Calculated properties

When CuPbTm in P63mc is calculated with DFT-r2SCAN (remark: 4f moments left out), the total magnetic moment per atom is 0.0 μB per atom.
When Ga4Ni3 in Ia-3d is calculated with DFT-r2SCAN, the total magnetic moment per atom is 0.0 μB per atom.